{"formula": "V_O–H complex with a single H in a-InGaZnO4 (quenched at 3 K/ps)", "case": "mean of the values at the individual sites", "xc": "DD-PBE0 + transition-state theory with r2SCAN prefactors", "remark": "a learned potential made the glass; not checked against measurements; in r2SCAN it would probably ionise first at some sites", "base-10 logarithm of the transition-state-theory rate (per second) for metal-bound H to hydroxyl conversion over the lowest barrier, q = +1, 100 °C": -4.0, "base-10 logarithm of the transition-state-theory rate (per second) for metal-bound H to hydroxyl conversion over the lowest barrier, q = +1, 250 °C": 0.9, "base-10 logarithm of the transition-state-theory rate (per second) for metal-bound H to hydroxyl conversion over the lowest barrier, q = +1, 400 °C": 3.8}